{"formula": "ordered In0.5Al0.5As", "sg": "#164", "case": "Zn_Al center, 1 out of 9", "xc": "DFT-PBEsol", "remark": "doubtful", "DOS near E_F (about ±0.4 eV) [states/eV per atom]": 0.406}
{"formula": "Mg2CaSn2S5", "sg": "#139", "case": "(100) slab, 4.0 Å thick", "xc": "DFT-PBE", "γ_surf [J m-2]": 0.27}
{"formula": "In2PSb", "sg": "R3m", "case": "(11-20) surface, 4.4 Å film", "xc": "DFT-PBEsol", "VBM depth below vacuum [eV]": 5.09}
{"formula": "Ca2F3Cl", "sg": "#160", "xc": "DFT-PBEsol", "mean atomic volume [A^3/atom]": 16.5}
{"formula": "AuAg3", "sg": "#194", "case": "(0001) slab, 4.8 Å thick", "xc": "DFT-PBE", "γ_surf [J m-2]": 0.70}
{"formula": "SnPb3Se4", "sg": "#221", "xc": "DFT-PBEsol", "remark": "doubtful: the cell and its end members may not have kept one structure", "formation energy referenced to the Fm-3m phases of SnSe and PbSe [meV/atom]": 3.921}
{"formula": "Ge2SSe", "case": "Al substituting for Ge (next to 2 S and 1 Se) in a sheet, 12.5% Al", "xc": "DFT-PBE", "remark": "doubtful: the moment doesn't fit the electron count, so bands are partly filled on this k-mesh", "cell spin magnetic moment [μB]": 0.555, "highest spin moment of any atom [μB]": 0.130}
{"formula": "Cd3SeTe2", "sg": "I-4m2", "case": "(100) surface, 4.5 Å film", "xc": "AM05", "remark": "doubtful: it includes the strain energy of another functional's geometry", "γ_surf [J m-2]": 0.23}
{"formula": "Al2Cu", "sg": "#12", "case": "(100) slab, 6.7 Å thick", "xc": "DFT-r2SCAN", "DOS near E_F (about ±0.2 eV) [states/eV per atom]": 0.497}
{"formula": "delta-molybdenum mononitride", "sg": "#186", "case": "F_N center (site 2 of 2), 1 out of 16", "xc": "DFT (LDA)", "DOS near E_F (about ±0.4 eV) [states/eV per atom]": 0.412}
{"formula": "YAgSe2", "sg": "#156", "case": "(11-20) slab, 4.1 Å thick", "xc": "DFT (LDA)", "VBM depth below vacuum [eV]": 5.60}
{"formula": "Cd8Zn4Se3S5Te4", "sg": "#1", "xc": "revPBE+D3(BJ)", "remark": "doubtful: it includes the strain energy of another functional's geometry", "E_form [eV atom⁻¹]": -0.52}